DFT results

| formula | system | theory | remark | result |
|---|---|---|---|---|
| reaction Ir(CH2CHCHCH2)(Cp)* + H* → Ir(CH2CHCHCH2)* + CpH* on Ir(211) | - | RPBE//rev-vdW-DF2 | this method puts whole depositions too far uphill | reaction energy at infinite separation of the adsorbed species -2.01 eV |
| the reaction HCOOH* → COOH* + H* on Ru(0001) precovered with 1.3 (EtCp) per nm² | 1.59 nm² cell | optB88-vdW//rev-vdW-DF2 | not checked against measurements | reaction energy at infinite separation of the adsorbed species -0.82 eV |
| AlBr_ads → Al_ads + Br_ads on the (110) surface of molybdenum | - | rev-vdW-DF2 | this method puts whole depositions too far uphill | reaction energy at infinite separation of the adsorbed species -0.55 eV |
| the reaction MoO2N* → MoON* + O* on Mo/N-terminated β-Mo2N(001) | - | optB88-vdW//rev-vdW-DF2 | this method puts whole depositions too far uphill | reaction energy at infinite separation of the adsorbed species 0.72 eV |
| amorphous SiO2 surface bearing 1.4 free OH groups per square nanometer | etch step (*O)3SiF + HF(g) + HF(g) → (*O)2SiF2 + *OH + HF(g) (HF breaking the Si-O back bond, with a second HF as the proton's relay), at the Si that starts bonded to F at 1.58, O at 1.63, O at 1.63 and O at 1.65 Å, whose 1.65 Å bond breaks, 1.45 nm² cell | rev-vdW-DF2//r²SCAN+rVV10 | not checked against measurements; one patch of a glass that a learned potential made; one site of one small amorphous model; the surface is metastable, as it has a lower form | reaction energy from separated reactants to separated products at the most favorable site found -1.83 eV |
| Ge(001)-(2×1):H surface, apart from the reacting sites | reaction Cl* + H* → HCl(g) (recombinative desorption) with one atom from each of two neighbouring top atoms that aren't dimerised (GeH-Cl and SnH-H), 2.56 nm² cell | HSE06-D3(BJ)//r²SCAN+rVV10 | not checked against measurements | net reaction energy to the desorbed, separated products 0.31 eV; energy of reaction to the adsorbed products (desorption not included) 0.11 eV; desorption energy of the gas-phase product 0.20 eV |
| reaction Cu(P(CH3)3)(acac)* → Cu(P(CH3)3)* + acac* on Al-terminated θ-CuAl2(001) | acac: acetylacetonate | rev-vdW-DF2 | this method puts whole depositions too far uphill; a bond is so stretched that an adsorbate may be little more than its pieces; the surface itself rearranges | reaction energy at infinite separation of the adsorbed species -0.69 eV |
| amorphous Al2O3 with 7.2 OH per nm² | reaction AsH3 → AsH2* + H*, 1.11 nm² cell | r²SCAN+rVV10 | not checked against measurements; one patch of a glass that a learned potential made; the slab has a lower form | reaction energy from the separated reactants to the adsorbed products 1.40 eV |